DFT results

With r2SCAN, we obtain for interstitial K in α-Ga2O3 (R-3c) a Bader charge of the K atom in charge state +1 of 0.68 e.
With r2SCAN, we obtain for a potassium interstitial defect in AlAs a Bader charge of the K atom in charge state +1 of 0.57 e.
Calculations on silicon-site potassium in beta-Si3N4 with r2SCAN (remark: this charge state isn't settled) yield a Bader charge of the K atom in charge state +2 of 0.77 e, a Bader charge of the K atom in charge state +1 of 0.76 e and a Bader charge of the K atom in charge state -3 of 0.74 e.
Calculations on a potassium interstitial defect in rutile SnO2 (P42/mnm, #136) with r2SCAN yield a Bader charge of the K atom in charge state +1 of 0.69 e.
With r2SCAN, we obtain for yttrium-site potassium in cubic Y2O3 (Ia-3, #206) (on the 8a site with 6 O neighbours at a mean 2.28 Å) a Bader charge of the K atom in charge state -2 of 0.79 e.
With r2SCAN, we obtain for a potassium interstitial defect in 4H-SiC a Bader charge of the K atom in charge state +1 of 0.34 e.
With r2SCAN, we obtain for germanium-site potassium in ordered Ge0.25Si0.75 (P-4m2, #115) (an ordered alloy) (remark: may be far off, from a poor partition) a Bader charge of the K atom in charge state 0 of 0.70 e.
With r2SCAN, we obtain for a potassium interstitial defect in A-type La2O3 (remark: may be far off, from a poor partition) a Bader charge of the K atom in charge state +1 of 0.73 e and a Bader charge of the K atom in charge state 0 of 0.73 e.
Calculations on interstitial K in ZrO2 (Pca21) with r2SCAN (remark: this charge state isn't settled) yield a Bader charge of the K atom in charge state -3 of 0.68 e.
With r2SCAN+rVV10, we obtain for interstitial K in zinc-blende InAs (F-43m) a Bader charge of the K atom in charge state +1 of 0.65 e.
Calculations on a potassium interstitial defect in alpha-MoO3 with r2SCAN+rVV10 yield a Bader charge of the K atom in charge state +1 of 0.83 e.
Calculations on a potassium interstitial defect in alpha-GeTe (R3m, #160) with r2SCAN+rVV10 (remark: the guest may have taken a host atom's site; this charge state isn't settled) yield a Bader charge of the K atom in charge state -1 of 0.73 e.